DFT results

Cd₂MgSe₄Zn in Amm2, no. 38
functional: DFT-PBEsol
V/N: 26.2 A^3/atom

rock salt PSn, +1.5% uniaxial strain along [001]
functional: PBE+D3(BJ)
remark: without LO-TO splitting
top zone-centre optical mode: 147 cm⁻¹

ordered TiGe₀.₅Si₀.₅ in P4/mmm, no. 123
functional: DFT-PBE
density ρ: 5.344 g cm⁻³
mean nearest-neighbor separation: 2.738 Å
a-axis length: 2.828 Å
c-axis length: 7.632 Å
average of the 13 shortest interatomic distances from the Ti site: 2.853 Å

CdO₆Sn₂Zn in R3, no. 146
functional: DFT-PBE
formation energy per atom: -1.45 eV per atom

Cu₂O₄SnZn in P3̄m1, no. 164
functional: MACE-MPA-0 (machine-learned potential)
remark: without LO-TO splitting
top zone-centre optical mode: 658 cm⁻¹

O₃W in P4̄2₁m, no. 113
functional: DFT-r2SCAN
a-axis length: 7.594 Å
c-axis length: 3.890 Å
density ρ: 6.864 g cm⁻³
mean nearest-neighbor separation: 1.798 Å
measured: O3W (P21/c): density = 7.16 g/cm³ (specific gravity)

Rh₂TiW in P4/mmm, no. 123, -0.8% biaxial strain in the (001) plane
functional: DFT-PBE
near-Fermi-level density of states (DOS, window half-width ≈ 0.2 eV): 0.891 states/eV per atom
average vF: 3.964 10⁵ m/s
total energy per atom referenced to zero strain: 2.337 meV/atom
mean in-plane stress σ∥ (positive = tensile): -3.213 GPa

InGa2Al3P6 in Pm, +1% biaxial strain in the (010) plane
functional: GLLB-SC
remark: doubtful
CBM effective mass: 0.40 m₀